{"compound": "cadmium orthostannate(010)", "space_group": "Pbam, #55", "system": "d_slab = 5.0 Å", "method": "GGA-PBEsol", "mean distance to the nearest neighbour [Å]": 2.093, "distance between the film's outermost nuclei [Å]": 3.512, "shortest distance between two atoms [Å]": 2.058}
{"compound": "B2 MnPd", "space_group": "Pm-3m", "system": "(110) surface, 17.4 Å film", "method": "GGA-PBEsol", "remark": "not the ground state", "mean distance to the nearest neighbour [Å]": 2.634, "distance between the film's outermost nuclei [Å]": 15.28, "shortest distance between two atoms [Å]": 2.571}
{"compound": "tantalum(IV) sulfide", "space_group": "R3̄m, #166", "system": "two-dimensional (2D) nanosheet, number of layers: 3", "method": "PBE+D3(BJ)", "mean distance to the nearest neighbour [Å]": 2.469, "height between the outermost atoms [Å]": 15.01, "mean spacing of the layers [Å]": 5.958}
{"compound": "CuBiOTe(100)", "space_group": "P4/nmm, #129", "system": "d_slab = 6.1 Å", "method": "GGA-PBE", "mean distance to the nearest neighbour [Å]": 2.389, "distance between the film's outermost nuclei [Å]": 4.540, "shortest distance between two atoms [Å]": 2.177}
{"compound": "alpha-PtO2", "space_group": "P-3m1", "system": "sheet, 1 layer", "method": "PBE+D3(BJ)", "mean distance to the nearest neighbour [Å]": 2.044, "height between the outermost atoms [Å]": 1.899, "lattice constant a [Å]": 3.135}
{"compound": "Co₂NiAl(100)", "space_group": "I4/mmm, #139", "system": "d_slab = 7.1 Å", "method": "GGA-PBE", "mean distance to the nearest neighbour [Å]": 2.440, "distance between the film's outermost nuclei [Å]": 5.425, "shortest distance between two atoms [Å]": 2.401}
{"compound": "FeAsS", "space_group": "P21/c", "system": "(001) surface, 7.9 Å film", "method": "GGA-PBEsol", "remark": "doubtful", "mean distance to the nearest neighbour [Å]": 2.180, "distance between the film's outermost nuclei [Å]": 6.084, "shortest distance between two atoms [Å]": 2.109}
{"compound": "HfSSe", "space_group": "C2/m", "system": "sheet, 2 layers", "method": "r2SCAN+D3(BJ)", "mean distance to the nearest neighbour [Å]": 2.577, "height between the outermost atoms [Å]": 9.321, "mean spacing of the layers [Å]": 6.117}
{"compound": "Cd₂SSe(112̄0)", "space_group": "R3m, #160", "system": "d_slab = 6.4 Å", "method": "GGA-PBE", "mean distance to the nearest neighbour [Å]": 2.537, "distance between the film's outermost nuclei [Å]": 4.722, "shortest distance between two atoms [Å]": 2.480}
{"compound": "Hg₂ZnTeS₂(100)", "space_group": "Imm2, #44", "system": "d_slab = 4.3 Å", "method": "r²SCAN", "mean distance to the nearest neighbour [Å]": 2.389, "distance between the film's outermost nuclei [Å]": 3.179, "shortest distance between two atoms [Å]": 2.270}
{"compound": "TaW", "system": "(010)-cut slab, slab thickness ca. 9 Å, Miller indices {110} in the underlying cubic lattice, Nb substitution at the outermost Ta positions", "method": "GGA-PBEsol", "mean distance to the nearest neighbour [Å]": 2.717, "height between the outermost atoms [Å]": 6.907, "distance from a replaced site to the nearest atom of the rest of the film [Å]": 2.772}
{"compound": "Bi₄PO₄Cl(010)", "space_group": "C2/m, #12", "system": "d_slab = 3.9 Å", "method": "GGA-PBE", "mean distance to the nearest neighbour [Å]": 2.248, "distance between the film's outermost nuclei [Å]": 2.088, "shortest distance between two atoms [Å]": 2.072}
{"compound": "Ga₃Al₂Sb₅(100)", "space_group": "Imm2, #44", "system": "d_slab = 6.5 Å", "method": "GGA-PBEsol", "mean distance to the nearest neighbour [Å]": 2.653, "distance between the film's outermost nuclei [Å]": 4.876, "shortest distance between two atoms [Å]": 2.635}
{"compound": "L12 Fe₃Ge(111)", "system": "d_slab = 4.2 Å", "method": "GGA-PBE", "mean distance to the nearest neighbour [Å]": 2.471, "distance between the film's outermost nuclei [Å]": 2.587, "shortest distance between two atoms [Å]": 2.430}
{"compound": "Hf₃ZrS₄Se₄", "space_group": "Pm, #6", "system": "two-dimensional (2D) nanosheet, number of layers: 2", "method": "PBE+D3(BJ)", "mean distance to the nearest neighbour [Å]": 2.585, "height between the outermost atoms [Å]": 9.272, "mean spacing of the layers [Å]": 5.973}
{"compound": "SnCuO₂", "space_group": "P4mm, #99", "system": "two-dimensional (2D) nanosheet, number of layers: 3", "method": "PBE+D3(BJ)", "mean distance to the nearest neighbour [Å]": 2.028, "height between the outermost atoms [Å]": 9.985, "mean spacing of the layers [Å]": 4.226}